## wurtzite gallium(III) nitride (P6$_3$mc, No. 186), pair made of an aluminum substitutional on gallium and an interstitial beryllium atom, charge +2, Cs symmetry, local vibrational mode: the 7th highest of 10 found about its light atoms, in a phonon gap
r2SCAN meta-GGA results
remark: further local modes may be missing
normalized kinetic energy distribution (KED) weight in the mode for a neighboring N atom 1.68 Å away from the defect's Be: 0.31
mode kinetic energy fraction on N at 1.67 Å from the defect Be atom (higher value of 2 such neighbors): 0.30
fractional contribution of the defect's beryllium atom to the kinetic energy of the mode: 0.16
fraction of the mode's kinetic energy on a Ga atom 2.26 Å from the defect's Be atom (larger fraction of 2 such atoms): 0.05
squared amplitude of the normalised mass-weighted eigenvector on a Ga atom 2.26 Å from the defect Be, smaller of 2 such values: 0.04
fraction of the mode's kinetic energy on an N atom 1.67 Å from the defect's Be (smaller fraction of 2 such atoms): 0.04

## amorphous ternary oxide containing indium and zinc in a mole ratio of 1 to 2, O atom (bonded to 3 In; to 2 In and 1 Zn without the defect; 3.83 Å from the defect) at interstitial H (charge -1; as a hydroxyl; nearest metals Zn at 2.4 Å, Zn at 2.4 Å, In at 2.6 Å, In at 2.7 Å and Zn at 2.7 Å)
r2SCAN meta-GGA results
remark: not checked against measurements; a learned potential made the glass; it may ionize in a larger cell; metals trap two of the electrons, and in HSE06 such forms are almost never as stable as charge +1; includes a lasting rearrangement of the glass; without the cell's charged background, about 0.2 eV higher per unit of positive charge; with the core hole its sign may differ
O 1s binding energy shift without final-state effects, relative to the O average in the defect-free film: -0.49 eV
initial-state O 1s core-level binding energy shift relative to the same atom in the defect-free structure: -0.70 eV

## tetragonal copper dialuminide (CuAl$_2$) (I4/mcm, No. 140), (001) cleavage, C16 structure, cut between atomic planes 1.20 Å apart, with Cu outermost on one side and Al on the other
r2SCAN meta-GGA results
traction at a rigid opening displacement of 1.05 Å: 14.5 GPa
traction at a rigid opening displacement of 1.4 Å: 11.5 GPa
traction at a rigid opening displacement of 1.9 Å: 7.52 GPa
traction at a rigid opening displacement of 2.6 Å: 3.53 GPa
traction at a rigid opening displacement of 3.6 Å: 1.04 GPa

## HfSSe/HfS$_2$ heterobilayer, HfSSe top layer (S-Hf-Se from below) offset by 5/6 of the cell's long diagonal from AbC CaB stacking, sites lettered from the bottom, anions in capitals, strained to a common lattice, AbC AbC is at 1/3
r2SCAN+rVV10 results
remark: not checked against measurements
ΔE$_{stack}$ vs. AbC AbC: 50.06 meV per unit cell
interlayer separation measured between the facing planes of atoms: 3.385 Å
potential step ΔV (upper minus lower vacuum): -34.8 mV

## inward migration of oxygen at the Si/Ti-terminated (0001) surface of Ti$_5$Si$_3$, the most weakly bound atom of an adsorbed layer of 10.4 O atoms/nm² (5 per cell), with the others left on the surface, from its most stable site up to 2.15 Å deep to that 2.15 to 4.3 Å deep
r2SCAN+rVV10 + harmonic transition-state theory on rescaled rev-vdW-DF2 geometries and vibrations results
remark: not checked against measurements; the slab may have a lower magnetic state
base-10 logarithm of the rate constant in s⁻¹ at 200 °C: -13.3
base-10 logarithm of the rate constant in s⁻¹ at 300 °C: -8.7
base-10 logarithm of the rate constant in s⁻¹ at 400 °C: -5.5

## α-cristobalite SiO2(101) with 4.9 single silanols per nm², reaction O-AlMeCl* + H2O → O-AlMe(OH)* + HCl (co-reactant's ligand exchange; following O-H* + AlMe2Cl → O-AlMeCl* + CH4; the grafted Al is bonded to one O and one OH of the surface), 1.63 nm² cell
HSE06-D3(BJ)//r2SCAN+rVV10 with a CCSD(T) cluster correction results
remark: r2SCAN+rVV10 missed its lab check on barriers; a higher saddle may lie on the way
E(TS) − E(adsorbed reactants): 1.41 eV
TS energy relative to isolated reactants: 0.35 eV
backward barrier, taken as the largest minimum-to-saddle rise: 0.48 eV

## fully Si–OH terminated 4H-SiC(0001) surface, reaction O-H* + SiH3(NiPr2) → O-SiH3* + HNiPr2 (first ligand exchange), 0.98 nm² cell
ωB97M-V//r2SCAN+rVV10 with a CCSD(T) cluster correction results
remark: r2SCAN+rVV10 missed its lab check on barriers; a higher saddle may lie on the way; a lower path may exist; includes a rearrangement after desorption; on the hexagonally stacked one of this polytype's two terraces
overall reaction barrier, maximum energy rise from any state to a subsequent state, including product desorption: 0.68 eV

## Si-terminated CoSi$_2$(111)/Ta-terminated TaN(0001) (WC type) coincidence interface with W on the Co site, most stable site, one solute atom per 0.86 nm², matched at 7:12 surface cells, rotated by 10.9°, TaN strained by -2.2% and -2.2%
r2SCAN meta-GGA results
remark: an idealized interface, with no sites tried inside the TaN
distance between the tungsten solute and its closest silicon neighbor: 2.46 Å
distance between the tungsten solute and its closest tantalum neighbor: 2.74 Å
distance between the tungsten solute and its closest cobalt neighbor: 3.20 Å
Bader charge of the tungsten solute: -0.01 e
V$_{Voronoi}$ of the W solute: 14.8 Å3

## fully passivated Si(100)-2×1 with one OH on each dimer atom along one side of the row and one H on each along the other, band of the Si-H stretch of SiH bonded to three Si (2 modes per cell) at the reacting site after the step O-H* + O-MoO2Cl* → (O)2MoO2* + HCl (earlier: MoO2Cl2 binds at O-H and loses Cl as HCl), 1.2 nm² cell
DFT (PBEsol) results
remark: not checked against measurements; the product may have lower forms; rough, from few k-points
absolute IR intensity A per cell (E ∥ surface, both directions summed): 48 km/mol

## cleavage of the Ge–Si bond by aqueous OH⁻ in the Ge(SiH$_3$)(OH)$_2$-SiH$_3$ cluster model of SiGe, no further explicit waters, etchant at 1 mol/L, associative path
DLPNO-CCSD(T)/CBS//B3LYP-D4 plus ωB97M-V/SMD solvation results
remark: this method missed its lab check; with so few waters the separated reactants lie too high, so the etchant seems too reactive
ΔG(separated reactants → product complex) at 25 °C: -52.0 kJ/mol

## Hf$_2$Si$_2$O$_5$N$_2$ with an amorphous structure, reaction Si-N + H2 → Si-H + H-N of one molecule with one Si-N bond, at one 1.74 Å bond picked as typical, with the attacked Si bonded to 1 O and 3 N, and the leaving N to 2 Si and 1 Hf at angles of 91° and 138° to the bond
transition-state theory on r2SCAN+rVV10 results
remark: not checked against measurements; a learned potential made the glass; other bonds change too; may be several orders of magnitude too high; the search is unsure in glasses with a metal; the attacked bond doesn't fully break; no tunnelling or back reaction
common logarithm of the rate constant in s⁻¹ at T = 25 °C, given a molecule neighboring the bond: -35.8
common logarithm of the rate per bond in s⁻¹ at sorption equilibrium with 1 bar of gas at 25 °C: -38.7

## clean α-Al$_2$O$_3$(0001), surface Al atom (bonded to 3 O, and to N of the adsorbate; 0.3 Å above the adsorbate-free surface's top heavy atom) beside intact adsorbed HNEt2, coverage 0.73 per nm²
HSE06 ΔSCF on r2SCAN+rVV10 geometries results
remark: its calibration, in a metal, may not carry over
E$_B$(Al 2p3/2) (adsorbate-free surface E$_{vac}$ = 0, calibrated to one experimental line): 78.12 eV